DFT results

Calculations on an isolated pair of neutral Te and Ir atoms (lowest electronic state found, relative to the separate atoms) with scalar-relativistic r2SCAN (remark: not checked against measurements; lacks spin-orbit coupling, which matters here) yield a V(r = 2 Å) of -1.266 eV and a V(r = 2.2 Å) of -3.437 eV.
With scalar-relativistic ωB97M-V, we obtain for an isolated neutral Sb–Ir atom pair (lowest electronic state found, relative to the separate atoms) (remark: not checked against measurements) a V(r = 0.4 Å) of 8502.1 eV, a V(r = 0.45 Å) of 5909.6 eV, a V(r = 0.5 Å) of 4247.2 eV, a V(r = 0.6 Å) of 2352.6 eV, a V(r = 0.7 Å) of 1353.3 eV and a V(r = 0.8 Å) of 800.3 eV.
Calculations on an isolated neutral Cl–Mo atom pair (lowest electronic state found, relative to the separate atoms) with scalar-relativistic r2SCAN (remark: not checked against measurements) yield a V(r = 0.25 Å) of 7759.5 eV, a V(r = 0.3 Å) of 5108.0 eV, a V(r = 0.35 Å) of 3561.6 eV, a V(r = 0.4 Å) of 2510.8 eV, a V(r = 0.45 Å) of 1786.6 eV and a V(r = 0.5 Å) of 1308.4 eV.
With scalar-relativistic MP2, we obtain for an isolated neutral B–Os atom pair (lowest electronic state found, relative to the separate atoms) (remark: not checked against measurements; lacks spin-orbit coupling, which matters here) a V(r = 0.7 Å) of 188.7 eV, a V(r = 0.8 Å) of 110.0 eV, a V(r = 0.9 Å) of 64.38 eV, a V(r = 1 Å) of 37.39 eV, a V(r = 1.1 Å) of 19.93 eV and a V(r = 1.2 Å) of 9.359 eV.
Calculations on an isolated neutral Rh–Pb atom pair (lowest electronic state found, relative to the separate atoms) with scalar-relativistic ωB97M-V (remark: not checked against measurements) yield a V(r = 0.4 Å) of 8234.4 eV, a V(r = 0.45 Å) of 5751.3 eV, a V(r = 0.5 Å) of 4144.1 eV, a V(r = 0.6 Å) of 2307.7 eV, a V(r = 0.7 Å) of 1335.8 eV and a V(r = 0.8 Å) of 790.1 eV.
Calculations on an isolated neutral He–Ne atom pair (lowest electronic state found, relative to the separate atoms) with scalar-relativistic LDA (remark: the same calculation in r2SCAN missed its lab check on noble gases' repulsion below 80 eV) yield a V(r = 0.25 Å) of 328.3 eV, a V(r = 0.3 Å) of 217.2 eV, a V(r = 0.35 Å) of 150.0 eV, a V(r = 0.4 Å) of 107.9 eV, a V(r = 0.45 Å) of 80.90 eV and a V(r = 0.5 Å) of 63.11 eV.
Calculations on an isolated pair of neutral V and Os atoms (lowest electronic state found, relative to the separate atoms) with scalar-relativistic MP2 (remark: not checked against measurements) yield a V(r = 0.35 Å) of 6489.2 eV, a V(r = 0.4 Å) of 4418.8 eV, a V(r = 0.45 Å) of 3084.7 eV, a V(r = 0.5 Å) of 2213.0 eV, a V(r = 0.6 Å) of 1206.6 eV and a V(r = 0.7 Å) of 670.2 eV.
With scalar-relativistic MP2, we obtain for an isolated pair of neutral Ar and Ta atoms (lowest electronic state found, relative to the separate atoms) (remark: not checked against measurements; lacks spin-orbit coupling, which matters here) a V(r = 1.6 Å) of 12.92 eV, a V(r = 1.8 Å) of 5.923 eV, a V(r = 2 Å) of 2.631 eV, a V(r = 2.2 Å) of 1.219 eV, a V(r = 2.4 Å) of 0.635 eV and a V(r = 2.6 Å) of 0.373 eV.